Calculated properties

cubic HgKSeTl (F-43m) | r²SCAN+rVV10 shifted to the HSE06 gap | RI (long-wavelength limit): 3.26 | high-frequency dielectric constant ε∞: 10.6 | real part of the complex refractive index at 589 nm: 4.42 | direct absorption onset at α = 1 μm⁻¹: 1.71 eV | calculated offset of the absorption onset above the band gap: 0.00 eV | direct absorption onset at α = 10 μm⁻¹: 1.92 eV
monoclinic SiTe (Cm) | r²SCAN+rVV10 shifted to the HSE06 gap | RI (long-wavelength limit): 3.22 | high-frequency dielectric constant ε∞: 10.4 | real part of the complex refractive index at 589 nm: 2.89 | double refraction at long wavelengths: 0.280 | birefringence Δn at 589 nm: 1.831 | direct absorption onset at α = 1 μm⁻¹: 1.28 eV
triclinic C8H16BaN4O9S2 (P-1) | r²SCAN+rVV10 shifted to the HSE06 gap | RI (long-wavelength limit): 1.79 | high-frequency dielectric constant ε∞: 3.21 | real part of the complex refractive index at 589 nm: 1.84 | double refraction at long wavelengths: 0.363 | birefringence Δn at 589 nm: 0.416 | Abbe's number: 20
NZP-type CaHf4O24P6 | r²SCAN shifted to the HSE06 gap | RI (long-wavelength limit): 1.64 | high-frequency dielectric constant ε∞: 2.69 | real part of the complex refractive index at 589 nm: 1.65 | double refraction at long wavelengths: 0.009 | birefringence Δn at 589 nm: 0.009 | Abbe's number: 60
tetragonal Bi2ErIO4 (P4/mmm) | r²SCAN shifted to the HSE06 gap | RI (long-wavelength limit): 2.41 | high-frequency dielectric constant ε∞: 5.81 | real part of the complex refractive index at 589 nm: 2.55 | double refraction at long wavelengths: 0.075 | birefringence Δn at 589 nm: 0.094 | direct absorption onset at α = 1 μm⁻¹: 2.75 eV
Na4ZnAs2 (R-3m) | r²SCAN+rVV10 shifted to the HSE06 gap | RI (long-wavelength limit): 2.46 | high-frequency dielectric constant ε∞: 6.04 | real part of the complex refractive index at 589 nm: 2.92 | double refraction at long wavelengths: 0.584 | birefringence Δn at 589 nm: 0.915 | direct absorption onset at α = 1 μm⁻¹: 1.86 eV
rhombohedral BKS2 (R-3c) | r²SCAN shifted to the HSE06 gap | RI (long-wavelength limit): 1.91 | high-frequency dielectric constant ε∞: 3.65 | real part of the complex refractive index at 589 nm: 1.98 | double refraction at long wavelengths: 0.345 | birefringence Δn at 589 nm: 0.402 | Abbe's number: 18
rhombohedral CaCs2O6Te2 (R-3m) | r²SCAN shifted to the HSE06 gap | RI (long-wavelength limit): 1.82 | high-frequency dielectric constant ε∞: 3.31 | real part of the complex refractive index at 589 nm: 1.86 | double refraction at long wavelengths: 0.125 | birefringence Δn at 589 nm: 0.141 | Abbe's number: 30
rhombohedral Na3Pu3S8Te (R-3m) | r²SCAN shifted to the HSE06 gap | RI (long-wavelength limit): 2.48 | high-frequency dielectric constant ε∞: 6.15 | real part of the complex refractive index at 589 nm: 2.79 | double refraction at long wavelengths: 0.375 | birefringence Δn at 589 nm: 0.648 | direct absorption onset at α = 1 μm⁻¹: 2.23 eV
monoclinic Ag2F2GeO2 (C2/m) | r²SCAN shifted to the HSE06 gap | RI (long-wavelength limit): 1.97 | high-frequency dielectric constant ε∞: 3.87 | real part of the complex refractive index at 589 nm: 2.03 | double refraction at long wavelengths: 0.045 | birefringence Δn at 589 nm: 0.052 | direct absorption onset at α = 1 μm⁻¹: 2.78 eV
triclinic C44H24N4 (P-1) | r²SCAN+rVV10 shifted to the HSE06 gap | RI (long-wavelength limit): 2.27 | high-frequency dielectric constant ε∞: 5.17 | real part of the complex refractive index at 589 nm: 2.38 | double refraction at long wavelengths: 0.892 | birefringence Δn at 589 nm: 1.944 | direct absorption onset at α = 1 μm⁻¹: 0.89 eV
triclinic C14H17N5O (P-1) | r²SCAN+rVV10 shifted to the HSE06 gap | RI (long-wavelength limit): 1.80 | high-frequency dielectric constant ε∞: 3.25 | real part of the complex refractive index at 589 nm: 1.88 | double refraction at long wavelengths: 0.487 | birefringence Δn at 589 nm: 0.602 | Abbe's number: 11
orthorhombic Ce2S6U (Immm) | r²SCAN shifted to the HSE06 gap | RI (long-wavelength limit): 3.33 | high-frequency dielectric constant ε∞: 11.1 | real part of the complex refractive index at 589 nm: 2.83 | double refraction at long wavelengths: 0.148 | birefringence Δn at 589 nm: 0.432 | direct absorption onset at α = 1 μm⁻¹: 1.39 eV
rhombohedral Al6B8O24YYb (R32) | r²SCAN shifted to the HSE06 gap | RI (long-wavelength limit): 1.66 | high-frequency dielectric constant ε∞: 2.74 | real part of the complex refractive index at 589 nm: 1.67 | double refraction at long wavelengths: 0.063 | birefringence Δn at 589 nm: 0.068 | Abbe's number: 71
C26H36NiO4P2 (P-1) | r²SCAN+rVV10 shifted to the HSE06 gap | RI (long-wavelength limit): 1.73 | high-frequency dielectric constant ε∞: 3.00 | real part of the complex refractive index at 589 nm: 1.77 | double refraction at long wavelengths: 0.220 | birefringence Δn at 589 nm: 0.251 | Abbe's number: 23
orthorhombic AgAuF4 (Fddd) | r²SCAN shifted to the HSE06 gap | RI (long-wavelength limit): 1.82 | high-frequency dielectric constant ε∞: 3.32 | real part of the complex refractive index at 589 nm: 1.91 | double refraction at long wavelengths: 0.329 | birefringence Δn at 589 nm: 0.407 | Abbe's number: 9.4
monoclinic Ge2NaO6Tm (C2/c) | r²SCAN shifted to the HSE06 gap | RI (long-wavelength limit): 1.72 | high-frequency dielectric constant ε∞: 2.95 | real part of the complex refractive index at 589 nm: 1.74 | double refraction at long wavelengths: 0.024 | birefringence Δn at 589 nm: 0.025 | Abbe's number: 52
orthorhombic Cd2F5Na (Cmcm) | r²SCAN shifted to the HSE06 gap | RI (long-wavelength limit): 1.43 | high-frequency dielectric constant ε∞: 2.05 | real part of the complex refractive index at 589 nm: 1.44 | double refraction at long wavelengths: 0.008 | birefringence Δn at 589 nm: 0.009 | Abbe's number: 64
triclinic Br8Cu2SnTl (P-1) | r²SCAN+rVV10 shifted to the HSE06 gap | RI (long-wavelength limit): 2.36 | high-frequency dielectric constant ε∞: 5.56 | real part of the complex refractive index at 589 nm: 2.11 | double refraction at long wavelengths: 0.515 | birefringence Δn at 589 nm: 0.475 | direct absorption onset at α = 1 μm⁻¹: 0.93 eV
rhombohedral F6RhY (R-3) | r²SCAN shifted to the HSE06 gap | RI (long-wavelength limit): 1.57 | high-frequency dielectric constant ε∞: 2.46 | real part of the complex refractive index at 589 nm: 1.58 | double refraction at long wavelengths: 0.018 | birefringence Δn at 589 nm: 0.020 | Abbe's number: 56
monoclinic K3NpS6Y2 (C2/m) | r²SCAN+rVV10 shifted to the HSE06 gap | RI (long-wavelength limit): 2.18 | high-frequency dielectric constant ε∞: 4.77 | real part of the complex refractive index at 589 nm: 2.42 | double refraction at long wavelengths: 0.196 | birefringence Δn at 589 nm: 0.483 | direct absorption onset at α = 1 μm⁻¹: 2.17 eV
Li2PbNpO6 (R3) | r²SCAN shifted to the HSE06 gap | RI (long-wavelength limit): 2.17 | high-frequency dielectric constant ε∞: 4.69 | real part of the complex refractive index at 589 nm: 2.24 | double refraction at long wavelengths: 0.010 | birefringence Δn at 589 nm: 0.010 | Abbe's number: 21
triclinic Br6K2TiTl (P-1) | r²SCAN+U+rVV10 shifted to the HSE06 gap | RI (long-wavelength limit): 1.88 | high-frequency dielectric constant ε∞: 3.53 | real part of the complex refractive index at 589 nm: 1.95 | double refraction at long wavelengths: 0.034 | birefringence Δn at 589 nm: 0.037 | direct absorption onset at α = 1 μm⁻¹: 2.79 eV
InSnMoO6 (P42nm) | r²SCAN+U shifted to the HSE06 gap | RI (long-wavelength limit): 2.28 | high-frequency dielectric constant ε∞: 5.18 | real part of the complex refractive index at 589 nm: 2.41 | double refraction at long wavelengths: 0.090 | birefringence Δn at 589 nm: 0.097 | direct absorption onset at α = 1 μm⁻¹: 3.18 eV
Cu2HgSiTe2Se2 (Fmm2) | r²SCAN+rVV10 shifted to the HSE06 gap | RI (long-wavelength limit): 3.29 | high-frequency dielectric constant ε∞: 10.9 | real part of the complex refractive index at 589 nm: 3.55 | double refraction at long wavelengths: 0.320 | birefringence Δn at 589 nm: 0.328 | direct absorption onset at α = 1 μm⁻¹: 0.90 eV
rhombohedral C2MgO6Tl2 (R-3) | r²SCAN+rVV10 shifted to the HSE06 gap | RI (long-wavelength limit): 1.94 | high-frequency dielectric constant ε∞: 3.76 | real part of the complex refractive index at 589 nm: 2.00 | double refraction at long wavelengths: 0.180 | birefringence Δn at 589 nm: 0.203 | Abbe's number: 21
tetragonal BaHfOS2 (P4/mmm) | r²SCAN shifted to the HSE06 gap | RI (long-wavelength limit): 2.43 | high-frequency dielectric constant ε∞: 5.91 | real part of the complex refractive index at 589 nm: 2.63 | double refraction at long wavelengths: 0.210 | birefringence Δn at 589 nm: 0.365 | direct absorption onset at α = 1 μm⁻¹: 2.22 eV
CsHfCl14 (P1) | r²SCAN+rVV10 shifted to the HSE06 gap | RI (long-wavelength limit): 1.95 | high-frequency dielectric constant ε∞: 3.81 | real part of the complex refractive index at 589 nm: 2.27 | double refraction at long wavelengths: 0.594 | birefringence Δn at 589 nm: 1.434 | direct absorption onset at α = 1 μm⁻¹: 1.47 eV
ZrHTeCl (R3m) | r²SCAN+rVV10 shifted to the HSE06 gap | RI (long-wavelength limit): 2.92 | high-frequency dielectric constant ε∞: 8.53 | real part of the complex refractive index at 589 nm: 3.42 | double refraction at long wavelengths: 0.409 | birefringence Δn at 589 nm: 0.784 | direct absorption onset at α = 1 μm⁻¹: 2.49 eV
triclinic Cl6KMnNa2 (P1) | r²SCAN+U+rVV10 shifted to the HSE06 gap | RI (long-wavelength limit): 1.74 | high-frequency dielectric constant ε∞: 3.02 | real part of the complex refractive index at 589 nm: 1.81 | double refraction at long wavelengths: 0.166 | birefringence Δn at 589 nm: 0.282 | direct absorption onset at α = 1 μm⁻¹: 1.85 eV
Ba2LuO3Br (P4/nmm) | r²SCAN shifted to the HSE06 gap | RI (long-wavelength limit): 1.90 | high-frequency dielectric constant ε∞: 3.62 | real part of the complex refractive index at 589 nm: 1.93 | double refraction at long wavelengths: 0.038 | birefringence Δn at 589 nm: 0.041 | Abbe's number: 42
orthorhombic Cl4Cu2KTl (I222) | r²SCAN+rVV10 shifted to the HSE06 gap | RI (long-wavelength limit): 1.91 | high-frequency dielectric constant ε∞: 3.66 | real part of the complex refractive index at 589 nm: 1.97 | double refraction at long wavelengths: 0.012 | birefringence Δn at 589 nm: 0.015 | Abbe's number: 21